First-principles data

crystal & case & theory & remark & result \\
\hline
α-quartz SiO2(0001) with 9.7 geminal silanols per nm² & etch step (*O)2Si(OH)2 + H2O(g) → (*O)Si(OH)3 + *OH (H2O breaking the Si-O back bond, with a neighbouring group of the surface as the proton's relay), 1.44 nm² cell & rev-vdW-DF2//r2SCAN+rVV10 & r2SCAN+rVV10 missed its lab check on barriers; a higher saddle may lie on the way & activation barrier relative to the adsorbed reactants 1.92 eV; ETS (relative to separated reactants) 1.40 eV; reverse barrier height 0.45 eV \\
otherwise H-covered Si(001)-2×1 & reaction Si2H6(g) → Si2H5* + H* (dissociative adsorption) at the two atoms of one dimer (bare Si and bare Si), 2.36 nm² cell & rev-vdW-DF2//r2SCAN+rVV10 & r2SCAN+rVV10 missed its lab check on barriers & activation barrier relative to the adsorbed state 0.19 eV; TS energy vs. separated reactants -0.23 eV; activation energy of the reverse reaction 2.09 eV; ΔE‡_overall, largest rise from any state to a subsequent one 0.19 eV \\